DFT results

[MS2] Cu2Al7 [#162], in the Ag2Al7 lattice (remark: doubtful): density of states within about 0.2 eV of the Fermi level = 0.360 states/eV per atom
[SG4] BeCd3Se2Te2 [#42] (remark: doubtful): static permittivity = 11.4
[PET-OMat-S (machine-learned potential)] Sc2ZrGaC [P4/mmm], on the lattice of Sc2TiGaC: lowest optical phonon at the zone centre (negative if imaginary) = 135.6 cm⁻¹
[r2SCAN] Ba2CdCu [#160], in the Ba2AgCu lattice: mean distance to the nearest neighbour = 3.065 Å, mean distance from the Cd site to its 3 nearest neighbours = 2.677 Å
[HSE06] Sc3Hf2AlRh6 [#71], biaxial ε∥ = -3.6%, (010) plane: volume = 16.1 Å³ per atom
[OFR2] Hf4N3 [#139]: density of states within about 0.2 eV of the Fermi level = 0.437 states/eV per atom
[HSE06+D3] Ca2AsPS6 [#146], biaxial ε∥ = -0.5%, (0001) plane (remark: without LO-TO splitting): top optical phonon = 588 cm⁻¹
[r2SCAN] Y2Ir2Cu [#71] (remark: without LO-TO splitting): top optical phonon = 207 cm⁻¹
[HSE06] Bi2Sb4O8Se [#2], in the Bi2Sb4O8S lattice: calculated smallest direct gap = 2.754 eV
[HSE12s] MoGaO3 [#11] (remark: not the ground state): volume = 12.6 Å³ per atom
[HSE12] MgScAu2 [#123]: calculated band gap = 0.00 eV
[r2SCAN+D3(BJ)-ATM] ZrSn2S3Se3 [P3m1]: hole mass (harmonic mean over directions) = 0.570 m_e
[PET-OMat-S (machine-learned potential)] AgAuSn8 [#21], biaxial ε∥ = -2%, (100) plane: energy relative to the unstrained cell = 3.765 meV/atom, mean in-plane stress, positive in tension = -1.131 GPa
[r2SCAN] HfTa2NbC4 [Pmmm], on the lattice of VTa2NbC4: density of states within about 0.2 eV of the Fermi level = 0.284 states/eV per atom
[HSE06] IrPtCu [#129]: lowest optical phonon at the zone centre (negative if imaginary) = 78.30 cm⁻¹
[PET-OMat-S (machine-learned potential)] La2O2Se [I4/mmm], -1% biaxial strain in the (001) plane: energy relative to the unstrained cell = 2.448 meV/atom, mean in-plane stress, positive in tension = -1.897 GPa